Calculated properties

Crystal & Case & Theory & Remark & Result \\
\hline
bare noncrystalline HfO2 & reaction Ru(tmm)(CO)3 → RuC7H6O3* (in which its C bonds to the surface's O; Ru(tmm)(CO)3 = tricarbonyl(trimethylenemethane)ruthenium), 1.19 nm² cell & ωB97M-V//r2SCAN+rVV10 & not checked against measurements; one patch of a glass that a learned potential made & reaction energy from the separated reactants to the adsorbed products -1.36 eV \\
TiN(100) (clean surface) & reaction [C4H9S]* + GaCl3 → Cl* + [C4H9S]GaCl2 at a full inhibitor layer of butanethiol (bound by BuSH → C4H9S* + ½ H2; 5.6 per nm²), 1.78 nm² cell & rev-vdW-DF2//r2SCAN+rVV10 & not checked against measurements; other bonds change too; the reference layer relaxed to a lower form & ΔE, separated reactants → separated products 0.88 eV \\
α-cristobalite SiO2(101) with 4.9 Cl per nm² & reaction Cl* + Hf(MeCp)2Me(OMe) → OMe* + Hf(MeCp)2MeCl (Hf(MeCp)2Me(OMe) = methoxo(methyl)bis(methylcyclopentadienyl)hafnium), 1.63 nm² cell & ωB97M-V//r2SCAN+rVV10 & not checked against measurements & reaction energy from the separated reactants to the adsorbed products -1.30 eV; ΔE, separated reactants → separated products -0.80 eV; E_des of the gaseous product 0.50 eV \\